First-principles data

O vacancy near the o-HfO$_2$(100)/a-Al$_2$O$_3$ interface, 3.9 Å into the amorphous Al2O3 from interface 2, at a site bonded to 3 Al by HSE06 hybrid DFT (remark: one site in one model; shallow levels aren't counted; a nearby site is lower; a lower state of another sort isn't counted; includes a wider rearrangement of the stack; a lower structure may be missing) -> stable charge with the Fermi level at the VBM of orthorhombic HfO2 2 e, stable charge with the Fermi level at the CBM of orthorhombic HfO2 0.00 e
interstitial H near the orthorhombic HfO$_2$(100)/amorphous SiO$_2$ interface, 0.7 Å into the amorphous SiO2 from interface 1, bonded to 1 O at charge +1, bonded to 1 Si at charge -1 by HISS (remark: one site in one model; shallow levels aren't counted) -> stable charge with the Fermi level at the VBM of orthorhombic HfO2 1 e, stable charge with the Fermi level at the CBM of orthorhombic HfO2 -1 e